Q: What does WC give for CdAl4SbAs3Se in Pm (remark: doubtful: it includes the strain energy of another functional's geometry)?
A: The ΔEf is -0.4 eV atom⁻¹.

Task: estimate the PBEsol result for LaPbO2Cl in P21/m.
Answer: S-wave velocity of the polycrystalline material 1.617 km/s and elastic Debye temperature θD 192.1 K

Q: What does r2SCAN+D3(BJ) give for Ni5AsTeSe in Cmcm?
A: The ΔEf is -0.2 eV atom⁻¹.

Task: estimate the PBEsol result for the (100) surface of ordered PbS0.2Se0.4Te0.4 in Immm (t_film = 8.8 Å).
Answer: ionization potential 4.4 eV

Task: estimate the PET-OMat-S (machine-learned potential) result for a neutral H interstitial in RuAgBi2O6 in R3 (30-atom cell, from the pure elements).
Answer: energy of formation -0.6 eV

Q: What does PBEsol give for the (100) surface of NaLi2AgI4 in I-42m (t_film = 16.5 Å)?
A: The CBM depth below vacuum is 3.5 eV.

Task: estimate the PET-OMat-S (machine-learned potential) result for Sn2SiTeSe2S in Cm (remark: doubtful: the cell and its end members may not have kept one structure).
Answer: enthalpy of mixing ΔH_mix from the Cm end members Sn2SiSe3S and Sn2SiTe3S -9.554 meV/atom

Task: estimate the HSE06 result for the (100) surface of Bi2O2S in Pnnm (t_film = 7.6 Å).
Answer: ionization potential 5.4 eV

Q: What does HISS give for Ga_Zn (site 1 of 3) in Sr2Ag3Zn4Sn in C222 (1 out of 12)?
A: The electronic DOS in a window of about ±0.4 eV centered on the Fermi energy is 0.368 states/eV per atom.

Q: What does r2SCAN+SOC give for the (10-11) surface of RuCu2Al6 in P-3m1 (t_film = 9.9 Å) (remark: doubtful: it includes the strain energy of another functional's geometry)?
A: The specific surface energy is 1.6 J/m^2.

Q: What does AM05 give for Ta5Mo2 in R-3m?
A: The electronic DOS in a window of about ±0.4 eV centered on the Fermi energy is 0.934 states/eV per atom.

Q: What does HSE12s give for the (10-10) surface of Au5Al in P-62m (12.9 Å film) (remark: doubtful)?
A: The vacuum work function is 4.9 eV.

Task: estimate the r²SCAN result for Rb_i (q = 0) in RbAuC2 in P4/mmm (simulation box of 32 atoms).
Answer: maximum host-atom displacement 0.827 angstrom

Task: estimate the GAM result for a neutral B interstitial in LaRhSn3 in I4mm (25-atom cell, from the pure elements) (remark: doubtful: it includes the strain energy of another functional's geometry).
Answer: energy of formation 2.4 eV

Task: estimate the r2SCAN+D4 result for the (100) surface of ordered Cd0.6Zn0.4S in C2 (t_film = 8.9 Å).
Answer: CBM depth below vacuum 4.6 eV

Task: estimate the PBEsol+D3(BJ) result for Bi_Mg in Li2MgBr4 in Cmmm (1 out of 8) (remark: doubtful: differences from other cells or methods may come from unequal k-meshes, smearings or other settings).
Answer: maximum site-projected spin moment 0.626 μB

Task: estimate the HSE06 result for Ca_Sr in SrNiSn3 in I4mm (1 out of 5).
Answer: energy of substitution 0.4 eV

Task: estimate the mBEEF result for the (010) surface of Ir2S3 in Pbcn (t_film = 12.0 Å).
Answer: CBM depth below vacuum 5.5 eV

Q: What does HSE06 give for the (001) surface of VOF in P41212 (t_film = 6.1 Å)?
A: The net magnetization is 0.7 μB/atom.

Q: What does r²SCAN give for Y_Lu in double perovskite Sr2LuBiO6 (1 out of 4)?
A: The energy of substitution is 0.1 eV.

Task: estimate the PBEsol result for Mg4La2PtPd in Amm2.
Answer: electronic DOS in a window of about ±0.4 eV centered on the Fermi energy 0.575 states/eV per atom

Q: What does r2SCAN+rVV10 give for Mn_Co in NbIr2Co in P4/mmm (1 out of 8) (remark: doubtful: it includes the strain energy of another functional's geometry)?
A: The energy of substitution is -0.1 eV.

Task: estimate the r²SCAN result for the (010) surface of K2PdF3Br in Amm2 (19.8 Å film).
Answer: computed band gap Eg 1.2 eV

Q: What does PET-OMat-S (machine-learned potential) give for the (100) surface of MgAg2GeS4 in I-4 (t_film = 8.5 Å)?
A: The specific surface energy is 0.5 J/m^2.